Rb4NaPu3O12 (No. 229)
functional: r²SCAN
effective density of valence states at 300 K: 1.6e+20 per cm³
distance to the next valence band of its spin: 0.08 eV
distance to the valence top of the other spin: 0.90 eV

Zr5MnZn4 (No. 123)
functional: r²SCAN
field gradient Vzz (Mn): -1.38 ×10²¹ V/m²
field gradient's asymmetry (Mn): 0.00
quadrupole coupling size (Mn): 11.0 MHz
highest NQR line (Mn): 3.31 MHz